{"compound": "monoclinic Nb2NAsO", "space_group": "P2/m, monoclinic", "system": "under 4 GPa pressure", "method": "DFT (PBEsol)", "D(E) averaged from about 0.2 eV below to about 0.2 eV above EF [states/eV per atom]": 0.504}
{"compound": "hexagonal Hf3C2", "space_group": "P63/mmc, hexagonal", "system": "under 8 GPa pressure", "method": "r2SCAN meta-GGA", "D(E) averaged from about 0.2 eV below to about 0.2 eV above EF [states/eV per atom]": 0.208}
{"compound": "monoclinic Sn4PbGe3", "space_group": "Pm, monoclinic", "method": "DFT (PBEsol)", "D(E) averaged from about 0.2 eV below to about 0.2 eV above EF [states/eV per atom]": 0.110}
{"compound": "orthorhombic MgAg2", "space_group": "Cmcm, orthorhombic", "system": "under 4 GPa pressure", "method": "DFT (PBEsol)", "D(E) averaged from about 0.2 eV below to about 0.2 eV above EF [states/eV per atom]": 0.313}
{"compound": "bcc wolfram", "method": "DFT (PBEsol)", "D(E) averaged from about 0.2 eV below to about 0.2 eV above EF [states/eV per atom]": 0.454, "Fermi velocity averaged over the Fermi surface [10⁵ m/s]": 8.097, "Hill shear modulus [GPa]": 156.9, "Young's modulus (Voigt–Reuss–Hill average) [GPa]": 405.1, "C11 [GPa]": 547.4, "C12 [GPa]": 210.3, "measured": "shear modulus 158 GPa, Young's modulus 390 GPa (fiber), C11 521 GPa (single crystal), C12 201 GPa (single crystal)"}
{"compound": "hexagonal BP (boron monophosphide)", "space_group": "P-6m2, hexagonal", "system": "WC-type input structure", "method": "DFT-LDA", "D(E) averaged from about 0.2 eV below to about 0.2 eV above EF [states/eV per atom]": 0.297, "Fermi velocity averaged over the Fermi surface [10⁵ m/s]": 15.09}
{"compound": "Ru5Ir", "space_group": "R32", "system": "-2% uniaxial strain along [11-20]", "method": "r2SCAN meta-GGA", "D(E) averaged from about 0.2 eV below to about 0.2 eV above EF [states/eV per atom]": 0.808, "strain energy Es [meV per atom]": 9.531, "tension-positive uniaxial stress [GPa]": -11.12}
{"compound": "L12 Pt3Sn", "system": "under 2.5 GPa pressure", "method": "MS2", "D(E) averaged from about 0.2 eV below to about 0.2 eV above EF [states/eV per atom]": 0.304, "Fermi velocity averaged over the Fermi surface [10⁵ m/s]": 3.210}
{"compound": "hexagonal MnAs (manganese monoarsenide)", "space_group": "P63/mmc, hexagonal", "method": "vdW-DF2", "D(E) averaged from about 0.2 eV below to about 0.2 eV above EF [states/eV per atom]": 0.537, "Fermi velocity averaged over the Fermi surface [10⁵ m/s]": 4.393, "spin polarisation of the electronic states near the Fermi level [%]": -1.53, "highest spin magnetic moment among all atomic sites [Bohr magnetons]": 3.563, "measured": "ordered moment 2.7 μB (powder, for Mn, 293 K, form factor extrapolated to H = 0, neutron diffraction)"}
{"compound": "trigonal Pb2Ge5C", "space_group": "P3m1, trigonal", "system": "in the unit cell of Sn2Ge5C", "method": "DFT (PBE)", "D(E) averaged from about 0.2 eV below to about 0.2 eV above EF [states/eV per atom]": 0.293}
{"compound": "orthorhombic CoAuInBi", "space_group": "Pmn21, orthorhombic", "system": "[001]–[010] shear strain: +3%", "method": "r2SCAN meta-GGA", "D(E) averaged from about 0.2 eV below to about 0.2 eV above EF [states/eV per atom]": 0.549, "strain energy Es [meV per atom]": 1.910, "shearing stress (τ) [GPa]": 1.012}
{"compound": "tetragonal ordered Hf0.8Ti0.2N", "space_group": "I4/mmm, tetragonal", "system": "(001) biaxial strain, ε = +1%", "method": "DFT-LDA", "D(E) averaged from about 0.2 eV below to about 0.2 eV above EF [states/eV per atom]": 0.359, "strain energy Es [meV per atom]": 5.152, "average in-plane stress (tensile positive) [GPa]": 7.055}